Task: estimate the PBEsol result for Hf2CuB2 in Cmmm (remark: without LO-TO splitting).
Answer: highest-frequency Γ mode without LO–TO splitting 797 cm⁻¹

Task: estimate the PBEsol result for Hf2MoN3 in Immm (remark: without LO-TO splitting).
Answer: highest-frequency Γ mode without LO–TO splitting 549 cm⁻¹

Q: What does PBEsol give for TiTa4Mo in C2/m, monoclinic (+0.75% uniaxial strain along [100]) (remark: without LO-TO splitting)?
A: The highest-frequency Γ mode without LO–TO splitting is 240 cm⁻¹.

Q: What does HSE06 give for Ba2ZnO3 in Immm, orthorhombic (remark: without LO-TO splitting)?
A: The highest-frequency Γ mode without LO–TO splitting is 453 cm⁻¹.

Q: What does r2SCAN+D3(BJ) give for Zr2Se3Te in P3m1 (on the lattice of Pt2Se3Te) (remark: without LO-TO splitting)?
A: The highest-frequency Γ mode without LO–TO splitting is 263 cm⁻¹.

Task: estimate the HSE06 result for Au4AgIn in C2/m (+0.8% uniaxial strain along [001]) (remark: without LO-TO splitting).
Answer: highest-frequency Γ mode without LO–TO splitting 146 cm⁻¹

Q: What does LDA give for BaAg2SiTe4 in I222, orthorhombic (remark: without LO-TO splitting)?
A: The highest-frequency Γ mode without LO–TO splitting is 351 cm⁻¹.

Task: estimate the PBEsol result for KAg2PSe4 in I-42m, tetragonal (on the lattice of KAg2PS4) (remark: without LO-TO splitting).
Answer: highest-frequency Γ mode without LO–TO splitting 455 cm⁻¹

Task: estimate the PET-OMat-S (machine-learned potential) result for Pd2Tl3 in P-3m1 (-2.4% biaxial strain in the (10-10) plane) (remark: without LO-TO splitting).
Answer: highest-frequency Γ mode without LO–TO splitting 156 cm⁻¹

Q: What does r2SCAN give for Co2Zn2Ge in P-3m1, trigonal (-0.8% uniaxial strain along [11-20]) (remark: without LO-TO splitting)?
A: The highest-frequency Γ mode without LO–TO splitting is 298 cm⁻¹.

Q: What does r2SCAN give for HfSnO4 in C2/c, monoclinic (+1.5% biaxial strain in the (100) plane) (remark: without LO-TO splitting)?
A: The highest-frequency Γ mode without LO–TO splitting is 716 cm⁻¹.

Q: What does PET-OMat-S (machine-learned potential) give for Ta2V3N5 in P-6m2, hexagonal (remark: without LO-TO splitting)?
A: The highest-frequency Γ mode without LO–TO splitting is 638 cm⁻¹.